Calculated properties

rhombohedral Fe2GaVO6 (No. 146), start: HSE06 by G0W0 from HSE06 -> Eg (G0W0/HSE06) 2.22 eV, smallest same-spin direct gap from G0W0 on top of HSE06 2.29 eV, spin splitting of the conduction band edge (HSE06+G0W0) 1.82 eV, energy separation between spin-up and spin-down valence band maxima from one-shot GW on HSE06 1.76 eV
monoclinic La2FeVO6 (No. 12), start: HSE06 by G0W0 from HSE06 -> Eg (G0W0/HSE06) 0.84 eV, smallest same-spin direct gap from G0W0 on top of HSE06 1.08 eV, spin splitting of the conduction band edge (HSE06+G0W0) 0.71 eV, energy separation between spin-up and spin-down valence band maxima from one-shot GW on HSE06 1.69 eV
CuCd2O3 (Immm), start: HSE06 by G0W0 from HSE06 -> Eg (G0W0/HSE06) 1.51 eV, smallest same-spin direct gap from G0W0 on top of HSE06 2.35 eV, spin splitting of the conduction band edge (HSE06+G0W0) 0.00 eV, energy separation between spin-up and spin-down valence band maxima from one-shot GW on HSE06 0.00 eV
monoclinic Cu2NiN2F4 (No. 10), start: HSE06 by G0W0 from HSE06 -> Eg (G0W0/HSE06) 4.45 eV, smallest same-spin direct gap from G0W0 on top of HSE06 4.45 eV, spin splitting of the conduction band edge (HSE06+G0W0) 0.05 eV, energy separation between spin-up and spin-down valence band maxima from one-shot GW on HSE06 0.00 eV
tetragonal MgMn2F6 (No. 136), start: HSE06 by G0W0 from HSE06 -> Eg (G0W0/HSE06) 7.85 eV, smallest same-spin direct gap from G0W0 on top of HSE06 8.04 eV, spin splitting of the conduction band edge (HSE06+G0W0) 0.00 eV, energy separation between spin-up and spin-down valence band maxima from one-shot GW on HSE06 0.00 eV
triclinic Ag2CrCO2F6 (No. 2), start: HSE06 by G0W0 from HSE06 -> Eg (G0W0/HSE06) 3.35 eV, smallest same-spin direct gap from G0W0 on top of HSE06 3.46 eV, spin splitting of the conduction band edge (HSE06+G0W0) 1.55 eV, energy separation between spin-up and spin-down valence band maxima from one-shot GW on HSE06 0.05 eV
rhombohedral LiCuMg3Ni3O8 (No. 166), start: HSE06 by G0W0 from HSE06 -> Eg (G0W0/HSE06) 2.43 eV, spin splitting of the conduction band edge (HSE06+G0W0) 3.12 eV, energy separation between spin-up and spin-down valence band maxima from one-shot GW on HSE06 0.19 eV
orthorhombic FeF3 (No. 63), start: HSE06 by G0W0 from HSE06 -> Eg (G0W0/HSE06) 4.57 eV, smallest same-spin direct gap from G0W0 on top of HSE06 4.58 eV, spin splitting of the conduction band edge (HSE06+G0W0) 0.00 eV, energy separation between spin-up and spin-down valence band maxima from one-shot GW on HSE06 0.00 eV